Computed values

## ScPt₅Te₂ [I4/mmm]
r2SCAN results
formation energy: -0.77 eV atom⁻¹